Computed values

[DFT (r2SCAN)] danburite (CaSi₂B₂O₈): centre of the most intense infrared absorption band = 933 cm-1, I_IR of the strongest band = 2302 km/mol, total infrared absorption intensity = 11325 km/mol, maximum polar-mode LO frequency ω_LO = 1214 cm-1
[DFT (r2SCAN)] La3Ga5GeO14 (P321): centre of the most intense infrared absorption band = 486 cm-1, I_IR of the strongest band = 1880 km/mol, total infrared absorption intensity = 16082 km/mol, maximum polar-mode LO frequency ω_LO = 760 cm-1
[DFT (r2SCAN)] Nb₂FePdSn₂ (I-42d): centre of the most intense infrared absorption band = 266 cm-1, I_IR of the strongest band = 1948 km/mol, total infrared absorption intensity = 4981 km/mol, maximum polar-mode LO frequency ω_LO = 308 cm-1
[DFT (r2SCAN)] NaIO₂F₂ (Cmcm): centre of the most intense infrared absorption band = 808 cm-1, I_IR of the strongest band = 682 km/mol, total infrared absorption intensity = 1979 km/mol, maximum polar-mode LO frequency ω_LO = 884 cm-1